Computed values

Zr2HgCdP3Cl3 in Cm was studied in PBE+D3(BJ), where its average distance between Cd and its 5 nearest neighbours equals 2.684 angstrom and its average distance between Hg and its 5 nearest neighbours equals 2.720 angstrom.
Zr2Cd2P3Cl3 in C2/m was studied in PBE+D3(BJ), where its average distance between Cd and its 5 nearest neighbours equals 2.680 angstrom.